rhombohedral ZnSc$_{2}$SeS$_{3}$ (space group #166) / HSE06 / calculated minimum direct band gap 1.27 eV
pyrite-type ZnSe$_{2}$ / HSE06 / calculated VBM–CBM gap 1.7 eV
tetragonal MnBeGe (space group #129) / r2SCAN / mass per unit volume 5.72 g/cm³ / formation energy ΔE$_{cp}$ relative to the most competing phases 159 meV/atom / cohesive energy per atom 3.65 eV/atom / DOS at the Fermi level 0.33 per eV per atom
tetragonal Ca(O$_{2}$)$_{2}$ (space group #141) / r2SCAN / largest site-resolved magnetic moment 0.33 μB / μ$_{0M}$ 0.00 T / energy of the lowest non-ferromagnetic order relative to the ferromagnetic state -8 meV per magnetic atom